Computed values

Q: What does r2SCAN give for a neutral Sn vacancy (next to 4 S and 2 Te) in Pb3Sn2S3Te2 (Cm) (30-atom cell)?
A: The theoretical widest gap near the Fermi level is 0.325 eV and the theoretical gap between filled and empty levels is 0.292 eV.

Task: estimate the HISS result for a neutral selenium-site vacancy (site 3 of 4) in Sn2PtS2Se4 (P3m1) (63-atom cell).
Answer: theoretical widest gap near the Fermi level 0.614 eV and theoretical gap between filled and empty levels 0.614 eV

Task: estimate the HSE06 result for Cd substituting for Ag (site 2 of 2) in Ba2Ag2Se3 (P-1) (1 in 8).
Answer: theoretical widest gap near the Fermi level 1.652 eV and theoretical gap between filled and empty levels 0.000 eV

Task: estimate the PBEsol result for a two-dimensional structure of SnZnTe2.
Answer: theoretical widest gap near the Fermi level 0.984 eV and theoretical gap between filled and empty levels 0.984 eV

Task: estimate the HSE06 result for a neutral sulfur-site vacancy (site 2 of 3) in Cd2Zn4S3Se3 (Pm) (24-atom cell).
Answer: theoretical widest gap near the Fermi level 1.998 eV and theoretical gap between filled and empty levels 1.998 eV

Task: estimate the HSE06@PBE result for ZrO2 (Pca21).
Answer: theoretical widest gap near the Fermi level 5.852 eV and theoretical gap between filled and empty levels 5.852 eV
When ZrO2 (phase not stated) is measured, the band gap is 5.8 eV.

Q: What does DD-RSH-CAM give for Te substituting for Se in Hf2SnS4Se2 (P-3m1) (1 in 8)?
A: The theoretical widest gap near the Fermi level is 0.980 eV and the theoretical gap between filled and empty levels is 0.980 eV.

Task: estimate the HSE12 result for a neutral selenium-site vacancy (site 6 of 6) in ordered CdS0.25Se0.75 (Pm) (32-atom cell).
Answer: theoretical widest gap near the Fermi level 1.989 eV and theoretical gap between filled and empty levels 1.989 eV